First-principles data

Q: What does r²SCAN+U+rVV10 give for FeGaO3 [No. 148]?
A: The formation energy is -1.92 eV per atom.

Q: What does r2SCAN give for Hf3Nb2Sb3 [No. 129]?
A: The formation energy is -0.48 eV per atom.

Task: estimate the r²SCAN+rVV10 result for Ta9W [No. 65].
Answer: formation energy 0.02 eV per atom

Q: What does r2SCAN give for PbPd5 [No. 164]?
A: The formation energy is -0.20 eV per atom.

Q: What does HSE06 give for Mg3O4Zn [No. 51]?
A: The formation energy is -2.46 eV per atom.

Task: estimate the r2SCAN result for RuSn2Zr6 [No. 189].
Answer: formation energy -0.51 eV per atom

Q: What does r2SCAN give for Au4Cu2Ir15Ni6 [No. 12]?
A: The formation energy is 0.04 eV per atom.

Task: estimate the r²SCAN+rVV10 result for Sr3Mg2As2Se2 [R-3m].
Answer: formation energy -1.71 eV per atom

Q: What does r2SCAN give for Hg2N8Ti9Zn2 [No. 164]?
A: The formation energy is -1.50 eV per atom.

Task: estimate the r²SCAN+rVV10 result for I2SnSr3 [No. 12].
Answer: formation energy -1.34 eV per atom

Q: What does HSEsol give for Ag8AtBiIn8S7Te7 [No. 1]?
A: The formation energy is -0.38 eV per atom.

Task: estimate the HSEsol result for Hf2O24SbTi9 [No. 3].
Answer: formation energy -3.17 eV per atom